DFT results

Within HSE06, the neutral Co vacancy in BrCo2Na5S4 (I4mm) (calculated in a cell of 36 atoms) is found to have a computed widest gap near the Fermi level of 2.256 eV, a computed gap between filled and empty levels of 0.558 eV, a net spin moment of the cell of 1 μB and a largest spin moment on one atom of 2.390 μB.
The neutral Te vacancy (site 3 of 3) in ordered GeS0.375Te0.625 (Cm) (calculated in a cell of 32 atoms) was studied in HSE06, where its computed widest gap near the Fermi level equals 0.525 eV and its computed gap between filled and empty levels equals 0.525 eV.
CuInSn2 (P4/mmm) was studied in PBEsol, where its density of states within about 0.4 eV of the Fermi level equals 0.383 states/eV per atom.
Within PBEsol, a film, in (0001) orientation, of Au2Pt3 (~12 Å thick ({111} of the parent cubic lattice)) is found to have a lattice constant a of 2.796 Å and a mean distance to the nearest neighbour of 2.796 Å.
Within r2SCAN, the (100) surface plane of GeVY (P4/nmm) (thickness t = 3.9 Å) is found to have a work function of 3.10 eV.
hafnium molybdate (Pmn2_1) was studied in HSE06, where its computed band gap equals 4.61 eV.
Within TASK, a neutral Zn vacancy (site 2 of 4) in YSc3Zn8 (P3m1) (36-atom cell) is found to have a density of states within about 0.4 eV of the Fermi level of 0.584 states/eV per atom.
Pb2Pd3Te2 (Pmmn) was studied in r2SCAN, where its density of states within about 0.4 eV of the Fermi level equals 0.306 states/eV per atom.
The (100) surface of WRh (Pmma) (11.0 Å film) was studied in PBEsol, where its density of states within about 0.2 eV of the Fermi level equals 0.792 states/eV per atom.
A 2D sheet of ordered Hf0.5Zr0.25Ti0.25Te2 (C2/m) (2-layer) was studied in HSE06+D3(BJ), where its work function equals 4.85 eV.
A Pb atom occupying an Ag lattice site in Ag2PRbS2Se2 (C2) (on 1 of 8 sublattice sites) was studied in PBEsol, where its substitution energy equals 0.59 eV.
Within HSE06, the (10-10) surface plane of In2Rh (P-62m) (thickness t = 6.4 Å) (remark: doubtful) is found to have a density of states within about 0.2 eV of the Fermi level of 0.552 states/eV per atom.
Cu substituting for Au in PdAuO2 (P63/mmc) (1 in 8) was studied in r²SCAN+SOC, where its substitution energy equals -0.55 eV.
Within SCAN+rVV10, I2Mg2Se (P-3m1) is found to have an energy of formation of -1.41 eV/atom.
Within r2SCAN, GeScTe (P4/nmm) is found to have a volume of 22.3 Å³/atom.
VSiGe (P3212) was studied in LDA (VWN) (remark: doubtful: it includes the strain energy of another functional's geometry), where its energy of mixing from VSi2 and VGe2 in the P6222 structure equals 29.48 meV/atom.
Within LDA, ordered CsMgZn3As0.5P2.5 (Fmm2) (remark: doubtful: it includes the strain energy of another functional's geometry) is found to have an energy of formation of -0.36 eV/atom.
A neutral Si antisite on the Co site in CoFe3Si4 (R3) (calculated in a cell of 32 atoms) was studied in AM05, where its density of states within about 0.4 eV of the Fermi level equals 0.663 states/eV per atom, its spin polarisation near the Fermi level equals -11.10 %, its net spin moment of the cell equals 3.784 μB and its largest spin moment on one atom equals 0.459 μB.
Within PBEsol, Hg2MgS3 (Cmc2_1) is found to have a hole mass (harmonic mean over directions) of 0.300 m_e, a shear modulus (Hill average) of 16.12 GPa, a Young's modulus (Hill average) of 44.32 GPa, a highest zone-centre vibration of the computed cell of 343.9 cm⁻¹, a Poisson's ratio (Hill average) of 0.374 and a longitudinal speed of sound in a polycrystal of 3.687 km/s.
Within LDA, neutral interstitial O in CaIn9Y2 (P4/mmm) (24-atom simulation cell, with respect to the elemental phases) (remark: doubtful: it includes the strain energy of another functional's geometry) is found to have a defect formation energy of -2.99 eV.
Within r²SCAN+D3(BJ), α-arsenic(III) telluride (C2/m) is found to have a lattice constant a of 14.63 Å, a lattice constant b of 4.013 Å and a lattice constant c of 9.987 Å. When As2Te3 (C2/m) is measured, a = 14.4 Å (300 K, on the paper's own axes).
Within HSEsol+SOC, the (100) surface of CaPd2GeSi (I4mm) (4.2 Å film) (remark: doubtful) is found to have a density of states within about 0.2 eV of the Fermi level of 0.487 states/eV per atom.
A Si atom occupying an As lattice site in AsBrS (P2_1/m) (on 1 of 8 sublattice sites) was studied in LDA (remark: doubtful: it includes the strain energy of another functional's geometry), where its substitution energy equals 0.23 eV.
Within r2SCAN, the (10-10) surface plane of CaCu2Si (R-3m) (thickness t = 4.7 Å) is found to have a surface energy of 1.21 J/m2.
The (11-20) surface plane of thorium disilicide (P6/mmm) (thickness t = 12.3 Å) was studied in HSE06, where its computed band gap equals 0.00 eV. Measurements on bulk ThSi2 (β, P6/mmm) find a band gap of 0 eV (a metal, no gap).
Within r²SCAN+SOC, Mo2RhV3 (P4/mmm) is found to have a density of states within about 0.2 eV of the Fermi level of 0.755 states/eV per atom.
An In atom occupying a Mg lattice site in pyrite-type magnesium peroxide (25% In-doped) was studied in r2SCAN, where its net spin moment of the cell equals 1 μB and its largest spin moment on one atom equals 0.479 μB.
The (100) surface of LaBS3 (P21/m) (15.1 Å film) was studied in HSE06, where its mean distance to the nearest neighbour equals 2.022 Å, its distance between the film's outermost nuclei equals 13.51 Å and its shortest distance between two atoms equals 1.790 Å.
A Si atom occupying an Al lattice site (site 4 of 6) in ordered Sc0.25Al0.75N (P3m1) (on 1 of 18 sublattice sites) was studied in HSE06, where its computed widest gap near the Fermi level equals 3.408 eV, its computed gap between filled and empty levels equals 0.000 eV, its net spin moment of the cell equals 1 μB and its largest spin moment on one atom equals 0.125 μB.
Within r2SCAN, a sheet of TaMo3ReS10 is found to have an ionization energy of 5.42 eV.
Within r2SCAN, a Zn atom occupying a Li lattice site (next to 4 Li and 4 Ni) in InLi2Ni (F-43m) (on 1 of 16 sublattice sites) is found to have a density of states within about 0.4 eV of the Fermi level of 0.438 states/eV per atom.
The neutral Al vacancy (site 4 of 6) in Al11Co (P-3m1) (calculated in a cell of 48 atoms) was studied in MS0 (remark: doubtful: the cells may be in different spin or electronic states, so their differences needn't come from the stated change), where its density of states within about 0.4 eV of the Fermi level equals 0.399 states/eV per atom, its spin polarisation near the Fermi level equals -7.25 % and its largest spin moment on one atom equals 1.337 μB.